Computed values

formula  symmetry  system  functional  result
Tl$_2$SnP$_2$O$_8$  P$\bar{3}$, trigonal  Mössbauer signal from 119Sn nuclei  DFT-r2SCAN  Sn isomer shift relative to CaSnO$_3$ or SnO$_2$ -0.20 mm/s; quadrupole splitting (QS) at the Sn site 0.05 mm/s; electric field gradient V$_{zz}$ at Sn -0.64 ×10²¹ V/m²; Sn quadrupolar asymmetry parameter η$_Q$ 0.00
UKO$_3$I  P2$_1$/m, monoclinic  -  DFT-r2SCAN  DOS effective mass m$_d$* of the conduction band 20 m₀; N$_C$ (300 K) 2.2e+21 cm^-3; energy separation to the next conduction band 0.00 eV; effective mass of a hole (m*$_h$) 1.6 m₀; effective hole mass for density of states calculations 2.8 m₀; N$_V$ (300 K) 1.1e+20 cm^-3